With r2SCAN, we obtain for the (10-1) surface of ThRh2As [P21/c] (remark: on (10−1), next to Rh and Th) an energy of CH4's fragments side by side in r2SCAN of -0.07 eV. Calculations on Sr2Cu2MgZrSe6 [#14] with r2SCAN yield a volume of 22.8 Å³ per atom. Measurements on Y2O3 (Ia-3) find a density of 5.03 g/cm³ (cubic, theoretical density) and a cohesive energy of 7.27 eV per atom (cubic, atomization enthalpy at 298 K, thermochemical cycle). With r2SCAN, we obtain for cubic yttrium(III) oxide [#206] a density of 5.02 g/cm³ and a cohesive energy of 7.22 eV/atom. With r2SCAN, we obtain for a (101)-oriented surface of NaTe2 [#140] a surface energy of 0.13 J/m². Calculations on MgAl12 [#148] with r2SCAN yield a shear modulus of 42 GPa and a Young's modulus of 108 GPa. Calculations on Ba3PON3 [#198] with r2SCAN yield an energy of formation of -1.46 eV per atom. With r2SCAN, we obtain for Tl2Sr3Mn4O12 [#12] a net moment of 0.00 μB per atom. Calculations on Rh3Se8 [#148] with r2SCAN yield an energy of formation of -0.46 eV per atom. With r2SCAN, we obtain for Sc2Hf2ZrSi3 [Cmcm] a volume of 19.0 Å³ per atom. Calculations on PdBi3 [#164] with r2SCAN yield a net moment of 0.00 μB per atom. With HSE06, we obtain for MgB2C2 [#58] a volume of 9.2 Å³ per atom. Calculations on Ca8Sb5O2I [#97] (face: (0 0 1)) with a learned potential, on slabs that it relaxed and DFT didn't yield a mean surface energy of the equilibrium shape, from slabs that a learned potential relaxed and DFT didn't of 0.51 J/m², a share of the equilibrium shape on its main form of face, from slabs that a learned potential relaxed and DFT didn't of 71 %, a flatness of the equilibrium shape, from slabs that a learned potential relaxed and DFT didn't of 1, an elongation of the equilibrium shape, from slabs that a learned potential relaxed and DFT didn't of 1.23, a sphericity of the equilibrium shape, from slabs that a learned potential relaxed and DFT didn't of 0.90 and a share of the equilibrium shape on {001}, from slabs that a learned potential relaxed and DFT didn't of 0.00 %. Calculations on LuBi2ScO8 [#15] with r2SCAN yield a shear modulus of 63 GPa and a Young's modulus of 161 GPa. Calculations on RbV3O8 [#11] with r2SCAN yield an energy of formation of -2.53 eV per atom. Calculations on PdGe15O32 [#5] with r²SCANh yield a net moment of 0.00 μB per atom. Calculations on Gd8Hf8O27 [#115] with r2SCAN yield a volume of 13.6 Å³ per atom. Calculations on the point defect He_i in Zr3Zn3N [#227] with r2SCAN yield a binding energy of one added He atom of -2.72 eV, a volume that one added He atom takes up of 3.0 Å³ and a change of the cell's net moment with one He atom added of 0.00 μB. With r2SCAN, we obtain for a (103)-oriented surface of LiMgMn2Te4 [#82] a surface energy of 0.33 J/m². With r²SCAN+rVV10, we obtain for the neutral point defect V_Er in Er2RhSi3 [#20] (Er-rich) a defect formation energy of 4.54 eV. With r²SCAN+U, we obtain for Ni7MnO8 [#225] an energy of formation of -1.32 eV per atom. With r2SCAN, we obtain for a (11-21)-oriented surface of BaAg2Al3 [#191] a surface energy of 0.88 J/m². With r2SCAN, we obtain for FeSi22O44(PO4) [#1] a bulk modulus of 39 GPa. With r2SCAN, we obtain for MgSc2Se4 (magnesium scandium selenide) [#14] a density of 4.39 g/cm³, an energy above competing phases of 70 meV/atom and a cohesive energy of 4.60 eV/atom. Calculations on Rb2KMg2F7 [#139] with r²SCAN+rVV10 yield a density of 3.76 g/cm³, an energy above competing phases of 1 meV/atom and a cohesive energy of 4.54 eV/atom.